Within rev-vdW-DF2, InAgO (space group Pma2) (uniaxially strained by -1.6% along [010]) is found to have a lattice constant a of 6.935 Å, a lattice constant b of 3.954 Å, a lattice constant c of 8.356 Å, a density of 6.919 g/cm³, a mean distance to the nearest neighbour of 2.149 Å and a shortest distance from In to its first shell of neighbours of 2.165 Å.
Pb2SSe (space group R-3m) was studied in DFT-PBE, where its density equals 7.674 g/cm³, its mean distance to the nearest neighbour equals 3.033 Å, its lattice constant a equals 4.316 Å, its lattice constant c equals 21.15 Å and its mean distance from the Pb site to its 6 nearest neighbours equals 3.052 Å.